Calculated properties

Q: What does DFT-r2SCAN give for a substitutional Cl impurity at the S site in ordered ZnS0.5Te0.5 in R3m, no. 160 (1-in-7 replacement)?
A: The computed widest gap near the Fermi level is 0.809 eV and the computed gap between filled and empty levels is 0.000 eV.
When undoped ZnS0.5Te0.5 (alloy) is measured, the band gap is 2.36 eV.

Task: estimate the BLYP result for a substitutional Li impurity at the Ni site in rutile nickel fluoride in P4_2/mnm, no. 136 (1-in-8 replacement) (remark: not the ground state).
Answer: computed widest gap near the Fermi level 0.732 eV and computed gap between filled and empty levels 0.000 eV
Measurements on undoped NiF2 (P42/mnm) find a band gap of 9.0 eV.

Q: What does mBJ give for cristobalite-type germanium dioxide in P4_12_12, no. 92?
A: The computed widest gap near the Fermi level is 6.079 eV and the computed gap between filled and empty levels is 6.079 eV.
Experiment gives GeO2 (rutile, P42/mnm) a band gap of 4.6 eV.

Q: What does DFT-r2SCAN give for Al2PAs in P-4m2?
A: The computed widest gap near the Fermi level is 1.559 eV and the computed gap between filled and empty levels is 1.559 eV.

Task: estimate the DFT-PBEsol result for N substituting for P (site 4 of 4) in Ga3AlP4 in P1 (1 in 16) (remark: doubtful: it relaxed to a cell whose proportions differ from the given one's by over 8%).
Answer: computed widest gap near the Fermi level 1.192 eV and computed gap between filled and empty levels 1.192 eV

Task: estimate the PBEsol0 result for Cd substituting for Ga in Ga2MoO6 in P42/mnm (1 in 8) (remark: doubtful).
Answer: computed widest gap near the Fermi level 1.739 eV

Q: What does DFT-PBE give for defect chalcopyrite CdAl2Te4 in I-4, no. 82?
A: The computed widest gap near the Fermi level is 1.622 eV and the computed gap between filled and empty levels is 1.622 eV.

Task: estimate the PBEsol+U result for a substitutional P impurity at the S site in manganese sulfide in R-3m, no. 166 (1-in-14 replacement).
Answer: computed widest gap near the Fermi level 1.706 eV and computed gap between filled and empty levels 0.000 eV